Simulation summary

Compound  System  Method  Remark  S-H bond length (charge state 0) [Å]  Harmonic S-H stretch wavenumber (charge state 0) [cm-1]  Anharmonic S-H stretch wavenumber (charge state 0) [cm-1]  Harmonic S-D stretch wavenumber (charge state 0) [cm-1]  Anharmonic S-D stretch wavenumber (charge state 0) [cm-1]
Si dangling bond (backed by two O and one Si) with added SH near the interface of SiO2 on Si(001) (model 2)  0.9 Å into the amorphous SiO2 from interface 1  r²SCAN  one site in one model; its depth differs with its charge; this method missed its lab check  1.349  2638  2544  1894  1845